Task: estimate the binary-encounter-Bethe (BEB) theory on G0W0 levels//ωB97X-D3(BJ) result for gaseous Co(CO)(NO)(N2) (name: carbonyl(dinitrogen)(nitrosyl)cobalt) (remark: not checked against measurements; spin-contaminated).
Answer: total ionisation cross section σ$_{ion}$ for 8 eV electrons 0.00830 Å², total ionisation cross section σ$_{ion}$ for 10 eV electrons 0.433 Å², total ionisation cross section σ$_{ion}$ for 12 eV electrons 1.02 Å², total ionisation cross section σ$_{ion}$ for 15 eV electrons 1.83 Å², total ionisation cross section σ$_{ion}$ for 20 eV electrons 3.85 Å² and total ionisation cross section σ$_{ion}$ for 30 eV electrons 7.71 Å²